First-principles data

Al1 Cr1 O6 Sn1 (space group P42nm) by r2SCAN+U => Al 3p orbital occupancy per atom 0.6, centre of gravity of the occupied Al 3p states with respect to the Fermi energy -4.48 eV, Cr 3d orbital occupancy per atom 3.9, centre of gravity of the occupied Cr 3d states with respect to the Fermi energy -3.89 eV, Sn 5s orbital occupancy per atom 0.6, centre of gravity of the occupied Sn 5s states with respect to the Fermi energy -7.02 eV
Mg3 Pd2 Y1 (space group P6/mmm) by r2SCAN => ΔE_f -0.54 eV per atom